First-principles data

formula & symmetry & functional & result \\
\hline
ordered Sr$_{0.5}$Ca$_{0.5}$N & C2/m & HSE06 hybrid DFT & calculated least direct gap 1.36 eV \\
Ag3 As1 Se3 & R3c & GW (G0W0 from r2SCAN) & calculated least direct gap 2.06 eV; quasiparticle weight at valence top 0.77; quasiparticle weight at conduction bottom 0.78; calculated band gap with spin-orbit coupling 1.63 eV; calculated least direct gap with spin-orbit coupling 2.05 eV \\
CoIrSe6 & P-1 & HSE06 hybrid DFT & calculated least direct gap 0.39 eV; calculated band gap with spin-orbit coupling 0.20 eV; calculated least direct gap with spin-orbit coupling 0.39 eV \\
Cl3 K1 Sn1 & R3c & HSE06 hybrid DFT & calculated least direct gap 4.20 eV; calculated band gap with spin-orbit coupling 3.97 eV; calculated least direct gap with spin-orbit coupling 3.97 eV \\
Ce3 N6 U1 & R$\bar{3}$ & HSE06 hybrid DFT & calculated least direct gap 2.51 eV; calculated band gap with spin-orbit coupling 2.39 eV; calculated least direct gap with spin-orbit coupling 2.39 eV \\
Fe1 Ge1 Li1 Nb1 & F$\bar{4}$3m & HSE06 hybrid DFT & calculated least direct gap 2.04 eV; calculated band gap with spin-orbit coupling 1.24 eV \\
AgZn3(CO3)4 & C2 & r2SCAN meta-GGA & calculated least direct gap 0.34 eV \\
Cr1 Na2 Pu1 Se4 & P2/m & HSE06 hybrid DFT & calculated least direct gap 0.58 eV \\